First-principles data

Formula & Symmetry & Theory & Ca vacancy migration barrier along the lowest-energy path (HSE06) [eV] \\
\hline
monoclinic SrCa₃Mn₈O₁₆ & P2₁/m & a search for hops corrected in HSE06 (with a learned potential, which alone relaxed some or all structures) & 1.74 \\